Computed values

Calculations on CaLaMgNbO6 (Cm) with r2SCAN meta-GGA yield a highest longitudinal-optic (LO) polar mode frequency of 775 cm^-1.
Calculations on Sr2SnO2S2 (C2/m) (300 K) with r2SCAN meta-GGA yield a median mean free path Λ of thermal energy carriers of 32 nm, a κ-weighted median phonon speed of 2.6 km s⁻¹ and a median τph (heat carriers) of 11 ps.